| Formula | Case | Method | Remark | Energy change on moving the solute from its most stable bulk Cu site to the most stable segregation site (negative if bound) [eV] |
|---|---|---|---|---|
| Σ = 13 (320)[001] symmetrical tilt grain boundary decorated with sulfur in face-centred cubic Cu | solute concentration per unit boundary area: 1.45 nm⁻² | PBEsol | the same calculation in r2SCAN missed its lab check | -0.84 |